{"compound": "Hf5Ru4In", "space_group": "P4/mmm", "system": "(110) surface, 9.0 Å film", "method": "HISS", "WF [eV]": 4.4}
{"compound": "Ti₄Ru₅Ga (110) surface", "space_group": "P4/mmm", "system": "8.6 Å thick", "method": "HSE12s", "WF [eV]": 4.5}
{"compound": "Sc₂SbSe (001) surface", "space_group": "Pnma", "system": "20.2 Å thick", "method": "r²SCAN+SOC", "WF [eV]": 2.4}
{"compound": "HfTa₂Ge₂ (100) surface", "space_group": "P4/mbm", "system": "3.5 Å thick", "method": "HSE06 hybrid DFT", "WF [eV]": 4.5}
{"compound": "SrCaGa2", "space_group": "Amm2", "system": "(010) surface, 8.5 Å film", "method": "r2SCAN meta-GGA", "WF [eV]": 2.7}
{"compound": "LaNbPO (100) surface", "space_group": "P4/nmm", "system": "10.0 Å thick", "method": "r2SCAN meta-GGA", "WF [eV]": 3.4}
{"compound": "Sr₂MnO₃F (100) surface", "space_group": "P4/nmm", "system": "5.7 Å thick", "method": "DFT (PBEsol)", "remark": "not the ground state", "WF [eV]": 2.5}
{"compound": "ScHf4Rh5", "space_group": "P4/mmm", "system": "(101) surface, 6.3 Å film", "method": "DFT (PBEsol)", "WF [eV]": 4.1}